Simulation summary

According to HSE06 on r2SCAN+rVV10 geometries, wurtzite-structure AlN containing 6.25 at.% magnesium and 2.08 at.% molybdenum relative to total cations (stress-free, one quasi-random Al44Mg3MoN48 cell, lowest unconstrained path found for polarization reversal in 48 formula units) (remark: not checked against measurements) has a polarisation switching barrier of 73.1 meV per formula unit.
At the HSE06 ΔSCF on r2SCAN geometries level, fluorine on the oxygen site complexed with scandium on the hafnium site in ordered Hf₀.₅Zr₀.₅O₂ (space group Pc, no. 7) (polar orthorhombic phase, Hf and Zr in alternate (001) planes, charge 0, on the O site with 2 Hf at 2.04 to 2.13 Å and 1 Zr at 2.17 Å, atom: F with 1 Sc at 2.15 Å, 1 Hf at 2.25 Å, 1 Zr at 2.28 Å and 4 O at 2.49 to 2.76 Å, part of the defect) (remark: such values missed their lab check, which had only other elements) shows a ΔE_B(F 1s) relative to F_O (q = +1) of -0.48 eV.
According to HSE06, gallium on the tin site complexed with antimony on the tin site in cassiterite (stannic oxide) (charge +1, spin 1/2, about Cs symmetry, nucleus: Sn with 6 O at 2.00 to 2.18 Å, 2.18 Å from the atom with the most spin) (remark: the isotropic part lacks core polarization) has an A(¹¹⁹Sn) principal value (smallest in magnitude) of 105 MHz, an intermediate-magnitude principal value of the ¹¹⁹Sn hyperfine tensor of 109 MHz and a tin-119 hyperfine tensor eigenvalue with the largest absolute value of 122 MHz.
According to r2SCAN ΔSCF on r2SCAN+rVV10 geometries, an O atom (in ClMoO2; bonded to Mo; one of 2 alike) of the adsorbed product of the step C-H* + MoO2Cl2 → C-MoO2Cl* + HCl on diamond(111), with one H on each top C atom (coverage 1.14 per nm²) (remark: not checked against measurements; the product may have lower forms) has an initial-state contribution to the oxygen 1s chemical shift from oxygen bonded to molybdenum in MoO₂Cl₂ vapour of -1.32 eV.
According to ωB97M-V/C-PCM//B3LYP-D4, the aqueous reaction Si(OH)₂NH(SiH₂NH) (ring cluster model of silicon nitride) + HF with Si–N cleavage at Si(OH)₂-NH (3 further explicit waters, etchant at 1 mol/L, direct path with no adduct) (remark: this method missed its lab check; ωB97M-V's Si-N barriers are far below those from measured etch rates) has a Gibbs free energy of activation ΔG‡ at 25 °C for the greatest climb from the reactants or any previously reached minimum of 26.3 kJ mol⁻¹ and a log10 of the per-bond transition state theory rate in s⁻¹ at 25 °C in 1 M etchant of 8.2.
According to optB88-vdW//rev-vdW-DF2, CH₂N on the Al/Cu-terminated (101) facet of the θ phase of CuAl₂ (remark: the same calculation in rev-vdW-DF2 missed its lab check) has an E_f [CH₄(g)/NH₃(g)/H₂(g) reference] of 0.88 eV.
At the DD-PBE0 on HSE06 geometries level, tin on the gallium site complexed with a vacant gallium site in cubic gallium(III) arsenide (charge -1, spin 1/2, about C1 symmetry, nucleus: As with 4 Ga at 2.45 to 2.48 Å, 4.07 Å from the atom with the most spin, the lower in isotropic coupling's size of 2 such) (remark: probably depends on the cell's size; sensitive to the k-mesh; the isotropic part lacks core polarization) shows a ⁷⁵As isotropic hyperfine coupling constant a_iso of 13.7 MHz and an axial component T of the As-75 hyperfine tensor (A∥ = a_iso + 2T) of 14.3 MHz.
According to r²SCAN, a Ga atom (bonded to 5 O; to 4 O without the defect; 3.57 Å from the defect) at interstitial H (charge -1; as a hydroxyl; nearest metals Ga at 2.2 Å, Zn at 2.5 Å, Ga at 2.5 Å, Ga at 2.7 Å and Ga at 3.1 Å) in amorphous Ga-Zn-O with Ga:Zn = 5:1 (remark: not checked against measurements; a learned potential made the glass; metals trap two of the electrons; includes a lasting rearrangement of the glass; without the cell's charged background, about 0.2 eV higher per unit of positive charge; with the core hole its sign may differ) has an initial-state gallium 1s core-electron binding energy minus its mean value in the film without defects of -0.62 eV and an initial-state ΔBE(Ga 1s) vs. the same atom without the defect of -0.49 eV.
At the RPBE ΔSCF on r2SCAN+rVV10 geometries level, a C atom (bonded to H and 2 C, and to 2 Ta of the surface) of intact adsorbed acetylacetone (enol) on clean (110) surface of tantalum (coverage 0.81 per nm²) (remark: its lab check passed, but had no case like this) shows a C 1s core-level binding energy relative to E_F (calibrated against one experimental peak) of 284.29 eV.
According to r2SCAN+rVV10, a capacitor at V = 0 (film: wurtzite ZnO (0001), both electrodes: TaC (111) with C termination) (8 cation planes thick, rock-salt TaC strained to fit the film, abrupt single-domain model, planes counted from the interface that the polarization points away from) (remark: not checked against measurements) has a LDOS at E_F (cation plane 1) of 0.044 per eV per cation, a LDOS at E_F (cation plane 2) of 0.040 per eV per cation, a LDOS at E_F (cation plane 3) of 0.022 per eV per cation, a LDOS at E_F (cation plane 4) of 0.0095 per eV per cation, a LDOS at E_F (cation plane 5) of 0.0033 per eV per cation and a LDOS at E_F (cation plane 6) of 0.0011 per eV per cation.
According to r²SCAN, interstitial H in amorphous In-Ga-Zn oxide (In:Ga:Zn = 5:1:3) (charge +1, as a hydroxyl whose O is bonded to Ga at 1.97 Å, In at 2.16 Å, Zn at 2.35 Å, with the next O 1.68 Å from H) (remark: a learned potential made the glass; this method's wavenumbers just missed their lab check) has a calculated harmonic O-H stretch frequency of 3181 cm^-1, a d(O–H) of 0.994 Å and a Bader charge on H of 0.62 e.
At the TASK level, interstitial O near the interface of SiO2 on Si3N4 (1.4 Å into the amorphous Si3N4 from interface 2, bonded to 2 Si at charge +2, bonded to 2 Si at charge -2) (remark: one site in one model; one charge is only metastable; the glass itself may hold the carrier; includes a wider rearrangement of the stack; the defect moves or rebonds away from this site; not converged with the cell's size; its depth differs with its charge; the same calculation in HSE06 missed its lab check) shows a thermodynamic transition level ε(+2/+1) relative to the valence band maximum of amorphous Si₃N₄ of -0.23 eV.